Simulation summary

hexagonal Cr2SeCl2 (#194) by r2SCAN+rVV10 (remark: the magnetic order is undecided) → net magnetic moment μ 1.6 Bohr magnetons per atom
cubic Cs2MgMnCl6 (#225) by r2SCAN+rVV10 → net magnetic moment μ 0.0 Bohr magnetons per atom
HfTiO4 (P21/c) by r2SCAN → net magnetic moment μ 0.0 Bohr magnetons per atom
orthorhombic Pd3S (#63) by r2SCAN+rVV10 → net magnetic moment μ 0.0 Bohr magnetons per atom
rhombohedral Na2(NO3)I (#155) by r2SCAN → net magnetic moment μ 0.0 Bohr magnetons per atom
CaC6 (P6/mmm) by r2SCAN → net magnetic moment μ 0.0 Bohr magnetons per atom
LiYSe (R-3m) by r2SCAN (remark: the magnetic order is undecided) → net magnetic moment μ 0.3 Bohr magnetons per atom
cubic K2MgF4 (#227) by r2SCAN → net magnetic moment μ 0.0 Bohr magnetons per atom
Tc4C (P-3m1) by r2SCAN+rVV10 → net magnetic moment μ 0.0 Bohr magnetons per atom
rhombohedral CaCdGe2O6 (#146) by r2SCAN → net magnetic moment μ 0.0 Bohr magnetons per atom
ScHO (P21/c) by r2SCAN+D4 → net magnetic moment μ 0.0 Bohr magnetons per atom
monoclinic Ir2GaGe (#11) by PBEsol → net magnetic moment μ 0.0 Bohr magnetons per atom
Ba2ZrTiO6 (Fm-3m) by r2SCAN → net magnetic moment μ 0.0 Bohr magnetons per atom
cubic LiZrGa2 (#225) by PBEsol → net magnetic moment μ 0.0 Bohr magnetons per atom
monoclinic Si2OBr2 (#12) by r2SCAN+D4 → net magnetic moment μ 0.0 Bohr magnetons per atom
orthorhombic AlSiP (#44) by HSE06 → net magnetic moment μ 0.0 Bohr magnetons per atom
KCN (R3m) by HSE06 → net magnetic moment μ 0.0 Bohr magnetons per atom
CaPtAs (I41md) by r2SCAN → net magnetic moment μ 0.0 Bohr magnetons per atom
tetragonal HgSn2 (#139) by r2SCAN+rVV10 → net magnetic moment μ 0.0 Bohr magnetons per atom
rhombohedral thallium tricyanomethanide (TlC4N3) (#167) by r2SCAN → net magnetic moment μ 0.0 Bohr magnetons per atom
HgIn (P-6m2) by r2SCAN → net magnetic moment μ 0.0 Bohr magnetons per atom
tetragonal LiMg3Ge (#129) by r2SCAN → net magnetic moment μ 0.0 Bohr magnetons per atom
tetragonal CuAuBr4 (#84) by r2SCAN+rVV10 → net magnetic moment μ 0.0 Bohr magnetons per atom
tetragonal Na4AgAu (#124) by r2SCAN → net magnetic moment μ 0.0 Bohr magnetons per atom
monoclinic lithium stannate (Li2SnO3) (#12) by r2SCAN → net magnetic moment μ 0.0 Bohr magnetons per atom
Mg7HgTa4O18 (P3) by r2SCAN+rVV10 → net magnetic moment μ 0.0 Bohr magnetons per atom
RbInSb2Te4 (R-3m) by r2SCAN+rVV10 → net magnetic moment μ 0.0 Bohr magnetons per atom
monoclinic magnesium dimolybdate (MgMo2O7) (#14) by r2SCAN → net magnetic moment μ 0.0 Bohr magnetons per atom
hexagonal PbGe3Se4 (#187) by vdW-DF3-opt2 → net magnetic moment μ 0.0 Bohr magnetons per atom
monoclinic Sr2PbB6S12 (#9) by r2SCAN → net magnetic moment μ 0.0 Bohr magnetons per atom
SnAs (Pm-3m) by r2SCAN → net magnetic moment μ 0.0 Bohr magnetons per atom
orthorhombic caesium tantalate (CsTaO3) (#63) by r2SCAN → net magnetic moment μ 0.0 Bohr magnetons per atom